{"formula": "amorphous Ge21Si12S67", "xc": "a learned potential", "mass density (ρ) [g/cm^3]": 2.072, "number density [atoms/nm³]": 31.111, "average coordination": 2.663}
{"formula": "melt-quenched amorphous LaAlSrOxNy (La:Al:Sr = 53:29:18, O:N = 84:16)", "xc": "r2SCAN+rVV10", "remark": "a learned potential made the glass", "high-frequency dielectric constant": 4.04, "static dielectric constant": 19.4}